Task: estimate the SCAN result for Ga<sub>3</sub>PAs<sub>2</sub> (space group Cm) (Cm order with 50% unlike pairs) (remark: doubtful: it includes the strain energy of another functional's geometry).
Answer: energy per atom referenced to the Cm-ordered phase with 44% unlike pairs -1.346 meV/atom

Task: estimate the WC result for Cd<sub>2</sub>SSe (space group Cm) (Cm order with 50% unlike pairs).
Answer: energy per atom referenced to the Cm-ordered phase with 44% unlike pairs -1.048 meV/atom